Computed values

Experiment gives V3Si (Pm-3n) a formation enthalpy of -154.9 kJ/mol (cubic). r²SCAN predicts that cubic trivanadium silicide has an energy of formation of -0.5 eV per atom.
r²SCAN gives LaMg2H7 [P41212] an energy of formation of -0.4 eV per atom.
r²SCAN+rVV10 predicts that I10La6Pd [P-1] has an energy of formation of -1.5 eV per atom.
r²SCAN gives La2LiMoO6 [P21/c] an energy of formation of -3.0 eV per atom.
r²SCAN predicts that AgCdPd2 [I4/mmm] has an energy of formation of -0.3 eV per atom.
r²SCAN gives AgAsP2S6 [P21] an energy of formation of -0.2 eV per atom.
GGA-PBE predicts that AuCdI3 [Fddd] has an energy of formation of -0.4 eV per atom.
r²SCAN+rVV10 gives Co2TaWTe2 [R3m] an energy of formation of -0.1 eV per atom.
r²SCAN+rVV10 gives Ag2I3Tl [P-4m2] an energy of formation of -0.4 eV per atom.
r²SCAN gives BFe4P [Pmc21] an energy of formation of -0.2 eV per atom.
r²SCAN+rVV10 gives Cs6PtSeI2 [P4mm] an energy of formation of -1.1 eV per atom.
r²SCAN+rVV10 predicts that V2OF5 [P4cc] has an energy of formation of -3.1 eV per atom.
HSE predicts that Na5O3Tl [P3m1] has an energy of formation of -1.1 eV per atom.
r²SCAN+rVV10 gives dugganite-type O14Pb3TeV2Zn3 an energy of formation of -1.9 eV per atom.
r²SCAN gives Al3H2La2Si [Imm2] an energy of formation of -0.5 eV per atom.
r²SCAN predicts that rubidium hexafluorobismuthate (RbBiF6) [R-3] has an energy of formation of -2.4 eV per atom.